1. CaRhAl$_{11}$ (C2/m): r2SCAN meta-GGA shear modulus 44.7 GPa, Young's modulus 115 GPa, Poisson ratio 0.29, density 3.32 g/cm³, hydrostatic bulk modulus 90.0 GPa, universal anisotropy index 0.30